tetragonal ordered AlP0.25As0.75 (P-4m2, tetragonal), +3% equibiaxial strain in (001) by GFN1-xTB (tight binding) -> strain energy E_s 9.181 meV atom⁻¹, ⟨σ_∥⟩ (tension positive) 2.170 GPa
trigonal WMo2S5Te (P3m1, trigonal), +0.5% equibiaxial strain in (0001) by HSE06+D3(BJ) -> strain energy E_s 0.744 meV atom⁻¹, ⟨σ_∥⟩ (tension positive) 1.514 GPa
A15 V3Ir, +0.75% shear deformation between [001] and [110] by PET-OMat-S (machine-learned potential) -> strain energy E_s 0.217 meV atom⁻¹, shear stress σ_s 0.708 GPa
Rb4AlGa3Si2Ge2 (Imm2), +2.4% uniaxial strain along [001] by DFT (r2SCAN) -> strain energy E_s 5.037 meV atom⁻¹, σ (uniaxial, tension positive) 2.222 GPa
rhombohedral Pb3Sn2SeTe4 (R-3m, rhombohedral), +0.8% equibiaxial strain in (11-20) by PET-OMat-S (machine-learned potential) -> strain energy E_s 0.970 meV atom⁻¹, ⟨σ_∥⟩ (tension positive) 0.557 GPa
tetragonal MgZnSn2As4 (I-4, tetragonal), -1% equibiaxial strain in (100) by r2SCAN+D3(BJ)-ATM -> strain energy E_s 1.337 meV atom⁻¹, ⟨σ_∥⟩ (tension positive) -0.828 GPa
AlScN2 (C2/m), +3% biaxial strain in the (100) plane, other dimensions held by DFT (r2SCAN) -> strain energy E_s 30.91 meV atom⁻¹, ⟨σ_∥⟩ (tension positive) 15.39 GPa
orthorhombic ordered Sn0.5Ge0.5 (Pmna, orthorhombic), uniaxially strained by +2% along [010], zero transverse strain by GFN1-xTB (tight binding) -> strain energy E_s 2.990 meV atom⁻¹, σ (uniaxial, tension positive) 1.822 GPa
tetragonal TiSiC2 (P-4m2, tetragonal), uniaxially strained by -1% along [110] by DFT (LDA) -> strain energy E_s 0.315 meV atom⁻¹, σ (uniaxial, tension positive) -0.722 GPa
rhombohedral Ga3AlP2As2 (R3m, rhombohedral), +2% equibiaxial strain in (11-20) by r2SCAN+D3(BJ)-ATM -> strain energy E_s 9.382 meV atom⁻¹, ⟨σ_∥⟩ (tension positive) 3.444 GPa
Sr2GeO4 (Ama2), -3% biaxial strain in the (010) plane by DFT (PBEsol) -> strain energy E_s 8.767 meV atom⁻¹, ⟨σ_∥⟩ (tension positive) -3.072 GPa
orthorhombic Ga3NP2 (Imm2, orthorhombic), (001) plane strained biaxially by +1.6%, remaining dimensions unchanged by DFT (PBEsol) -> strain energy E_s 6.014 meV atom⁻¹, ⟨σ_∥⟩ (tension positive) 3.549 GPa